| crystal | space group | system | functional | remark | result |
|---|---|---|---|---|---|
| orthorhombic Bi4O12Ti3 | Aea2, no. 41 | point defect Vac_O, crystallographic site 8b, atomic coordinates (0.06, 0.18, 0.44) | r2SCAN with HSE06 band edges | further charges may be stable; By its imaginary polar vibration the perfect crystal would distort at 0 K, and these numbers are for the undistorted form | (+2/0) defect level above the top of the valence band 3.00 eV; (+2/0) defect level below the bottom of the conduction band 0.88 eV |
| 2H-CuInO2 | P63/mmc, no. 194 | point defect Cl_O | HSE | - | (+1/0) defect level above the top of the valence band 1.58 eV; donor ionization energy (+1/0) 0.10 eV |
| CuFSrTe | P4/nmm, no. 129 | point defect Li_Sr | DD-RSH-CAM | - | acceptor ionization energy (0/-1) 0.08 eV; (0/-1) defect level below the bottom of the conduction band 3.16 eV |
| ordered MgSn0.5Si0.5As2 | I-4, no. 82 | point defect Li_Mg, 2c lattice site at (0, 0.5, 0.25) in reduced coordinates | r2SCAN+rVV10 with HSE06 band edges | - | acceptor ionization energy (0/-1) 0.10 eV; (0/-1) defect level below the bottom of the conduction band 1.79 eV |
| P2Sr2Zn | Cmc21, no. 36 | point defect La_Sr, at (0, 0.03, 0), Wyckoff 4a | DD-RSH-CAM | - | (+1/0) defect level above the top of the valence band 1.65 eV; donor ionization energy (+1/0) 0.02 eV |
| Cs3PmPr2S6 | C2/m, no. 12 | point defect H_i | HSE | 4f levels left out | (+1/-1) defect level above the top of the valence band 2.14 eV; (+1/-1) defect level below the bottom of the conduction band 0.87 eV |
| BBaF2GaO3 | P63/m, no. 176 | point defect O_F | r2SCAN with HSE06 band edges | - | (+2/+1) defect level above the top of the valence band 0.39 eV; (+2/+1) defect level below the bottom of the conduction band 6.82 eV; (+1/0) defect level above the top of the valence band 1.63 eV; donor ionization energy (+1/0) 5.58 eV; acceptor ionization energy (0/-1) 2.69 eV; (0/-1) defect level below the bottom of the conduction band 4.52 eV |
| CCdN2 | R-3m, no. 166 | point defect Cd_N | HSE | further charges may be stable | (+3/+1) defect level above the top of the valence band 1.00 eV; (+3/+1) defect level below the bottom of the conduction band 2.63 eV; (+1/0) defect level above the top of the valence band 2.09 eV; donor ionization energy (+1/0) 1.54 eV; acceptor ionization energy (0/-1) 2.17 eV; (0/-1) defect level below the bottom of the conduction band 1.46 eV |
| La4Si2O7S3 | I41/amd | Zr on La's site, site 16h at 0 0.01 0.34 | r2SCAN with HSE06 band edges | - | (+1/0) defect level above the top of the valence band 2.76 eV; donor ionization energy (+1/0) 0.98 eV; acceptor ionization energy (0/-1) 2.96 eV; (0/-1) defect level below the bottom of the conduction band 0.78 eV |
| La2MgTiO6 | P21/c | Ti on Mg's site | r2SCAN with HSE06 band edges | - | (+2/+1) defect level above the top of the valence band 3.92 eV; (+2/+1) defect level below the bottom of the conduction band 1.02 eV; (+1/0) defect level above the top of the valence band 4.17 eV; donor ionization energy (+1/0) 0.77 eV; acceptor ionization energy (0/-1) 4.38 eV; (0/-1) defect level below the bottom of the conduction band 0.56 eV |
| tetragonal As2O5 | - | point defect Cr_As, at (0.72, 0.72, 0), Wyckoff 4a | r2SCAN with HSE06 band edges | - | (+1/0) defect level above the top of the valence band 1.90 eV; donor ionization energy (+1/0) 1.78 eV; acceptor ionization energy (0/-1) 2.94 eV; (0/-1) defect level below the bottom of the conduction band 0.74 eV |
| ordered CuAlSe1.5S0.5 | C2, no. 5 | point defect F_Se, at (0, 0.73, 0), Wyckoff 2a | HSE | - | (+1/-1) defect level above the top of the valence band 1.82 eV; (+1/-1) defect level below the bottom of the conduction band 0.64 eV |